a Si dangling bond (backed by two Si and one O) near the interface of SiO2 on Si(001) (model 3), 0.7 Å into the Si from interface 2, total charge -1, reaction: Si-H → H in one of that atom's back bonds by HSE06 + transition-state theory with a kT/h prefactor (remark: one path at one site in one model; a carrier stays in the bands, so the reacting atoms have another charge; this method missed its lab check) -> log10 of the forward rate constant (s⁻¹) from the ZPE-corrected barrier at 125 °C -11.3, log10 of the forward rate constant (s⁻¹) from the ZPE-corrected barrier at 400 °C -1.2
O vacancy close to an interface in the HfO2:Al/SiO2/Si(001) stack, 0.8 Å into the amorphous SiO2 from interface 2, the first interface of SiO2 with HfO2, total charge 0, reaction: Si-Si + H2 → Si-H + H-Si by r2SCAN+rVV10 + transition-state theory with a kT/h prefactor (remark: one path at one site in one model; may include a change elsewhere in the stack; not checked against measurements) -> log10 of the forward rate constant (s⁻¹) from the ZPE-corrected barrier at 125 °C -20.7, log10 of the forward rate constant (s⁻¹) from the ZPE-corrected barrier at 400 °C -6.7, log10 k_−1 (k_−1 in s⁻¹, reverse step, ZPE-corrected) at 125 °C -22.2, log10 k_−1 (k_−1 in s⁻¹, reverse step, ZPE-corrected) at 400 °C -7.6
As_2O≡Ga• centre near the interface of Al2O3 on cation-terminated In0.5Ga0.5As(001), 0.5 Å into the In0.5Ga0.5As from interface 1, the upper cation-terminated (001) face of In0.5Ga0.5As against Al2O3, total charge 0, reaction: Ga-H → bare Ga + H on a nearby anion by r2SCAN + transition-state theory with a kT/h prefactor (remark: one path at one site in one model; not checked against measurements) -> log10 of the forward rate constant (s⁻¹) from the ZPE-corrected barrier at 125 °C -1.8, log10 of the forward rate constant (s⁻¹) from the ZPE-corrected barrier at 400 °C 4.5